Simulation summary

According to Boltzmann equation in PET-MAD, on a structure that the potential relaxed and DFT didn't, GeSi3C4 (space group I-42m) (temperature: 300) has a share of the lattice thermal conductivity that is tunnelling between modes at 300 K by the Boltzmann equation in a learned potential of 0.07 %, a share of the heat-carrying phonons' scattering that is by four-phonon collisions at 300 K by the Boltzmann equation in a learned potential of 1.2 %, a free path beyond which half of the heat is carried at 300 K by the Boltzmann equation in a learned potential of 719.9 nm, a lattice thermal conductivity along a at 300 K by the Boltzmann equation in a learned potential of 180.71 W/(m K), a lattice thermal conductivity along b at 300 K by the Boltzmann equation in a learned potential of 180.71 W/(m K) and a lattice thermal conductivity along c at 300 K by the Boltzmann equation in a learned potential of 177.99 W/(m K).

According to Boltzmann equation in PET-OMat, on a structure that the potential relaxed and DFT didn't, ZnNiPtO4 (space group Imma, No. 74) (temperature: 300, grain: 50) has a share of the lattice thermal conductivity that is tunnelling between modes at 300 K by the Boltzmann equation in a learned potential of 0.75 %, a share of the heat-carrying phonons' scattering that is by four-phonon collisions at 300 K by the Boltzmann equation in a learned potential of 6.9 %, a free path beyond which half of the heat is carried at 300 K by the Boltzmann equation in a learned potential of 161.9 nm, a lattice thermal conductivity along a at 300 K by the Boltzmann equation in a learned potential of 39.03 W/(m K), a lattice thermal conductivity along b at 300 K by the Boltzmann equation in a learned potential of 20.40 W/(m K) and a lattice thermal conductivity along c at 300 K by the Boltzmann equation in a learned potential of 25.83 W/(m K).

At the Boltzmann equation in PET-MAD, on a structure that the potential relaxed and DFT didn't level, KY4Hf2N7 (space group R-3m, No. 166) (temperature: 300) shows a share of the lattice thermal conductivity that is tunnelling between modes at 300 K by the Boltzmann equation in a learned potential of 6.11 %, a share of the heat-carrying phonons' scattering that is by four-phonon collisions at 300 K by the Boltzmann equation in a learned potential of 8.4 %, a free path beyond which half of the heat is carried at 300 K by the Boltzmann equation in a learned potential of 15.8 nm, a lattice thermal conductivity along a at 300 K by the Boltzmann equation in a learned potential of 9.47 W/(m K), a lattice thermal conductivity along b at 300 K by the Boltzmann equation in a learned potential of 9.47 W/(m K) and a lattice thermal conductivity along c at 300 K by the Boltzmann equation in a learned potential of 3.29 W/(m K).

At the Boltzmann equation in PET-MAD, on a structure that the potential relaxed and DFT didn't level, ZnAlON (space group R3m, No. 160) (temperature: 300, grain: 20) shows a share of the lattice thermal conductivity that is tunnelling between modes at 300 K by the Boltzmann equation in a learned potential of 0.63 %, a share of the heat-carrying phonons' scattering that is by four-phonon collisions at 300 K by the Boltzmann equation in a learned potential of 5.1 %, a free path beyond which half of the heat is carried at 300 K by the Boltzmann equation in a learned potential of 102.7 nm, a lattice thermal conductivity along a at 300 K by the Boltzmann equation in a learned potential of 59.84 W/(m K), a lattice thermal conductivity along b at 300 K by the Boltzmann equation in a learned potential of 59.84 W/(m K) and a lattice thermal conductivity along c at 300 K by the Boltzmann equation in a learned potential of 48.65 W/(m K).

According to Boltzmann equation in PET-MAD, on a structure that the potential relaxed and DFT didn't, OsGa2 (space group Fddd, No. 70) (temperature: 300) has a share of the lattice thermal conductivity that is tunnelling between modes at 300 K by the Boltzmann equation in a learned potential of 3.04 %, a share of the heat-carrying phonons' scattering that is by four-phonon collisions at 300 K by the Boltzmann equation in a learned potential of 6.6 %, a free path beyond which half of the heat is carried at 300 K by the Boltzmann equation in a learned potential of 26.6 nm, a lattice thermal conductivity along a at 300 K by the Boltzmann equation in a learned potential of 6.80 W/(m K), a lattice thermal conductivity along b at 300 K by the Boltzmann equation in a learned potential of 8.27 W/(m K) and a lattice thermal conductivity along c at 300 K by the Boltzmann equation in a learned potential of 10.17 W/(m K).

At the Boltzmann equation in PET-MAD, on a structure that the potential relaxed and DFT didn't level, chalcopyrite BeSnP2 (temperature: 300) shows a share of the lattice thermal conductivity that is tunnelling between modes at 300 K by the Boltzmann equation in a learned potential of 0.32 %, a share of the heat-carrying phonons' scattering that is by four-phonon collisions at 300 K by the Boltzmann equation in a learned potential of 7.9 %, a free path beyond which half of the heat is carried at 300 K by the Boltzmann equation in a learned potential of 372.8 nm, a lattice thermal conductivity along a at 300 K by the Boltzmann equation in a learned potential of 33.88 W/(m K), a lattice thermal conductivity along b at 300 K by the Boltzmann equation in a learned potential of 33.88 W/(m K) and a lattice thermal conductivity along c at 300 K by the Boltzmann equation in a learned potential of 30.70 W/(m K).

At the Boltzmann equation in PET-OMat, on a structure that the potential relaxed and DFT didn't level, CuPdO2 (space group P2/m, No. 10) (temperature: 300) shows a share of the lattice thermal conductivity that is tunnelling between modes at 300 K by the Boltzmann equation in a learned potential of 0.64 %, a share of the heat-carrying phonons' scattering that is by four-phonon collisions at 300 K by the Boltzmann equation in a learned potential of 8.0 %, a free path beyond which half of the heat is carried at 300 K by the Boltzmann equation in a learned potential of 80.5 nm, a lattice thermal conductivity along a at 300 K by the Boltzmann equation in a learned potential of 23.70 W/(m K), a lattice thermal conductivity along b at 300 K by the Boltzmann equation in a learned potential of 31.39 W/(m K) and a lattice thermal conductivity along c at 300 K by the Boltzmann equation in a learned potential of 27.84 W/(m K).

At the Boltzmann equation in PET-OMat, on a structure that the potential relaxed and DFT didn't level, NiAs2O6 (space group P-31m, No. 162) (temperature: 300) shows a share of the lattice thermal conductivity that is tunnelling between modes at 300 K by the Boltzmann equation in a learned potential of 1.79 %, a share of the heat-carrying phonons' scattering that is by four-phonon collisions at 300 K by the Boltzmann equation in a learned potential of 4.7 %, a free path beyond which half of the heat is carried at 300 K by the Boltzmann equation in a learned potential of 37.0 nm, a lattice thermal conductivity along a at 300 K by the Boltzmann equation in a learned potential of 18.95 W/(m K), a lattice thermal conductivity along b at 300 K by the Boltzmann equation in a learned potential of 18.95 W/(m K) and a lattice thermal conductivity along c at 300 K by the Boltzmann equation in a learned potential of 11.03 W/(m K).